DFT results

* ilmenite-type MgO3Sn in R-3: HSE06+D3 calculated minimum direct energy gap 4.98 eV, calculated SOC-corrected band gap 4.77 eV, ρ_calc 5.78 g cm⁻³, energy relative to competing phases 18 meV/atom; vs lab value: MgO3Sn (phase not stated): optical gap = 3.38 eV (film, direct allowed, spray-deposited from 1:1 Mg:Sn solution, annealed at 500 C, Tauc plot)